HSE06 (partly with r2SCAN force constants) + T-matrix and Boltzmann transport predicts that oxygen replacing carbon in 4H-CSi (space group P6$_3$mc) (polytype 4H, site C_h, q = +1, unpaired electrons: 1, N$_{def}$ = 1E20 cm^-3, carrier scattering excluded, direction-averaged) (remark: the same calculation in r2SCAN missed its lab check on dopants that give free carriers; the defect's scattering is probably a little low; leaves out scattering by the defect's spin or reorientation; from a small supercell, whose images affect the defect strongly) has a loss of lattice thermal conductivity (LTC) at 300 K of 54 % and a thermal resistivity increment ΔW (300 K) of 2.5 m K/kW.